First-principles data

indium antimonide (100) (F4̄3m)/calcium sulfide (100) (Fm3̄m) heterostructure; r2SCAN+rVV10 with HSE06 band edges; valence offset (film less substrate): 2.09 eV; conduction offset (film less substrate): -1.22 eV
calcium stannate (011̄2) (R3̄)/zinc oxide (101̄0) (P6₃mc) heterostructure; r2SCAN+rVV10 with HSE06 band edges; valence offset (film less substrate): -0.921 eV; conduction offset (film less substrate): 1.36 eV
alumina (011̄2) (R3̄c)/rubidium bromide (110) (Fm3̄m) heterostructure; r2SCAN+rVV10 with HSE06 band edges; valence offset (film less substrate): -0.757 eV; conduction offset (film less substrate): 2.08 eV
germanium selenide (100) (Pnma)/barium nickelate (101̄0) (P6₃/mmc) heterostructure; r2SCAN+rVV10 with HSE06 band edges; valence offset (film less substrate): 0.990 eV; conduction offset (film less substrate): -0.875 eV
tungsten disulfide (0001) (P6₃/mmc)/NaInSe₂ (112̄0) (R3̄m) heterostructure; r2SCAN+rVV10 with HSE06 band edges; valence offset (film less substrate): 0.270 eV; conduction offset (film less substrate): -0.00769 eV
bismuth oxyfluoride (001) (P4/nmm)/magnesium oxide (100) (Fm3̄m) heterostructure; r2SCAN+rVV10 with HSE06 band edges; valence offset (film less substrate): -1.07 eV; conduction offset (film less substrate): -3.56 eV
cadmium selenide (112̄0) (P6₃mc)/lanthanum oxide (0001) (P3̄m1) heterostructure; r2SCAN+rVV10 with HSE06 band edges; valence offset (film less substrate): 1.14 eV; conduction offset (film less substrate): -2.68 eV
Pnma MoO3(100) on Pnma Na2S5(011); r2SCAN+rVV10 with HSE06 band edges; valence offset (film less substrate): -2.29 eV; conduction offset (film less substrate): -1.87 eV
P-3m1 TiS2(0001) on P42/mnm SnO2(101); r2SCAN+rVV10 with HSE06 band edges; valence offset (film less substrate): 1.89 eV; conduction offset (film less substrate): -0.345 eV
MgAs₄ (101) (P4₁2₁2)/titanium dioxide (100) (P4₂/mnm) heterostructure; r2SCAN+rVV10 with HSE06 band edges; valence offset (film less substrate): 2.42 eV; conduction offset (film less substrate): 0.443 eV
KSnAs (101̄0) (P6₃mc)/barium zirconate (100) (Pm3̄m) heterostructure; r2SCAN+rVV10 with HSE06 band edges; valence offset (film less substrate): 3.92 eV; conduction offset (film less substrate): 0.105 eV
aluminum phosphide (110) (F4̄3m)/germanium monosulfide (100) (Pnma) heterostructure; r2SCAN+rVV10 with HSE06 band edges; valence offset (film less substrate): -0.388 eV; conduction offset (film less substrate): 0.189 eV
indium phosphide (111)A (F4̄3m)/GST (0001) (P3̄m1) heterostructure, fit 2; r2SCAN+rVV10 with HSE06 band edges; valence offset (film less substrate): 0.0550 eV; conduction offset (film less substrate): 1.10 eV
Ba₂ZrO₄ (001) (I4/mmm)/indium nitride (112̄0) (P6₃mc) heterostructure; r2SCAN+rVV10 with HSE06 band edges; valence offset (film less substrate): -1.94 eV; conduction offset (film less substrate): 1.99 eV
CsAgO (100) (I4/m)/SrCaGe (101) (Pnma) heterostructure, fit 2; r2SCAN+rVV10 with HSE06 band edges; valence offset (film less substrate): -2.29 eV; conduction offset (film less substrate): -0.418 eV
tungsten trioxide (001) (P4/nmm)/cadmium oxide (100) (Fm3̄m) heterostructure; r2SCAN+rVV10 with HSE06 band edges; valence offset (film less substrate): -1.20 eV; conduction offset (film less substrate): -0.410 eV